With LAK on r2SCAN geometries, we obtain for an O atom (bonded to 1 In, 1 Ga and 1 Zn; 3.73 Å from the defect) at an O vacancy (charge 0; the missing O was bonded to 1 In and 3 Zn; nearest metals In at 1.5 Å, Zn at 2.0 Å, Zn at 2.1 Å, Zn at 2.2 Å and Ga at 3.9 Å) in amorphous-phase InGaZnO4 (remark: such values missed their lab check; a learned potential made the glass) an electric quadrupole coupling constant C_Q of the O-17 nucleus of 3.23 MHz.